When VPb₂ [#180] is calculated with WC, the theoretical band gap is 0.00 eV. We ran HSE06 on HfSiC₂ [#160] and found that its theoretical band gap is 2.01 eV. When GaAl₅N₄As₂ [#156] (-1.5% equibiaxial strain in (0001)) is calculated with PBE, the theoretical band gap is 0.00 eV. We ran PBE on PdNiGe₂ [#31] (-0.5% [001] uniaxial strain) and found that its theoretical band gap is 0.00 eV. When Mg₁₀GeBi [#5] is calculated with PBEsol, the theoretical band gap is 0.00 eV. We ran PBEsol on GeScSbSe₄ [#119] and found that its theoretical band gap is 0.00 eV. We ran r²SCAN on cubic indium monophosphide [#216] and found that its theoretical band gap is 1.03 eV. In the lab, InP (F-43m) shows a band gap of 1.3 eV (300 K). We ran LDA on InScO₃ [#156] (in the unit cell of LaScO₃) and found that its theoretical band gap is 1.19 eV.